Simulation summary

At the AM05 level, cubic Laves phase NbCr₂ shows a spin moment of Nb of 0.00 μB and a spin moment of Cr of 0.00 μB. At the revPBE+D3 level, C14 Laves phase NbFe₂ shows a spin moment of Nb of 0.11 μB and a spin moment of Fe of 1.22 μB.